First-principles data

When gaseous RuOCl2 (name: dichlorooxoruthenium) is calculated with binary-encounter-Bethe (BEB) theory on Hartree-Fock orbitals with an ωB97M-V threshold (remark: not checked against measurements; Hartree-Fock's electronic state may differ from DFT's; a ground state's spin is unsure), the peak total electron-impact ionization cross section is 11.1 Å² and the electron energy at the peak of the ionization cross section is 80 eV.
When a Zn atom (bonded to 6 O; to 5 O without the defect; 2.77 Å from the defect) at interstitial H (charge -1; as a hydroxyl; nearest metals Zn at 2.5 Å, Zn at 2.6 Å, Ga at 2.7 Å, Zn at 2.8 Å and Ga at 3.2 Å) in InGaZnO4 (amorphous, quench rate = 3 K/ps) is calculated with LAK on r2SCAN geometries (remark: such values missed their lab check; a learned potential made the glass; metals trap two of the electrons, and in HSE06 such forms are almost never as stable as charge +1; includes a lasting rearrangement of the glass), the quadrupole coupling C_Q of ⁶⁷Zn is 10.3 MHz.
When the reaction O-H* + AlMe3 → O-AlMe2* + CH4 (AlMe3 = trimethylaluminium) on amorphous SiO2 with 4.1×10¹⁴ OH/cm² (10 Pa gas pressure, 1.45 nm² cell) is calculated with transition-state theory on rev-vdW-DF2//r2SCAN+rVV10 (remark: this method missed its lab check on sticking probabilities; one patch of a glass that a learned potential made; the slab has a lower form), the log10 of the net rate per site in s⁻¹, ignoring competing reactions (150 °C) is 4.5, the log10 of the net rate per site in s⁻¹, ignoring competing reactions (250 °C) is 4.4, the log10 of the net rate per site in s⁻¹, ignoring competing reactions (350 °C) is 4.4 and the log10 of the net rate per site in s⁻¹, ignoring competing reactions (450 °C) is 4.2.
We ran r2SCAN+rVV10//rev-vdW-DF2 on the reaction Al(Me-amd)Cl* → Al(Me-amd)* + Cl* on Al-terminated θ-CuAl2(001) (Me-amd: N,N'-dimethylacetamidinate) (remark: this method puts whole depositions too far uphill) and found that its reaction energy (each species adsorbed separately) is 0.54 eV.
When Mo(110) with Ti in a quarter of its top layer is calculated with RPBE (remark: the added element's arrangement is assumed), the work function is 4.35 eV.
We ran DD-r2SCAN on the yttrium-oxygen pair (Y_{Al}–O_{N}) in wurtzite AlN (#186) (minimum-energy configuration at every charge state) (remark: not checked against measurements) and found that its transition level above valence band (+1/-1) is 5.64 eV, its pressure coefficient of the transition level's height above the valence band (+1/-1) is 22 meV/GPa and its pressure coefficient of the transition level's depth below the conduction band (+1/-1) is 22 meV/GPa.
When RuCp2 adsorbed on fluorinated rutile SnO2(110), with 4.7 terminal F and 4.7 bridging F per nm² (not dissociated, surface concentration 0.78E14 cm-2) is calculated with RPBE-D3//r2SCAN+rVV10 (remark: not checked against measurements; the gap nearly closes, so it's sensitive to the cell and method; depends on the slab's thickness), the adsorption energy (negative if bound) is -1.50 eV.
We ran transition-state theory on r2SCAN-D4//PBE0-D3(BJ) on the gas-phase reaction Ru(iPr-amd)2 + H2O → Ru(OH)(iPr-amd) + HiPr-amd (iPr-amd: N,N'-diisopropylacetamidinato) (remark: not checked against measurements; the saddle lies below the separated products; the barrier from the reactants' complex may be much higher) and found that its log10 of the rate per molecule in s⁻¹ under 100 Pa of the co-reactant (200 °C) is -0.2, its log10 of the rate per molecule in s⁻¹ under 100 Pa of the co-reactant (300 °C) is 1.6 and its log10 of the rate per molecule in s⁻¹ under 100 Pa of the co-reactant (400 °C) is 2.8.